GGA-PBEsol predicts that Hf2Co3Ni4 (C2/m) ((010) plane strained biaxially by -2.4%) has a net magnetization of 0.29 μ_B/atom.
r2SCAN meta-GGA predicts that Ga2CrTeO8 (Cmmm) (-1.2% biaxial strain in the (001) plane) has a net magnetization of 0.17 μ_B/atom.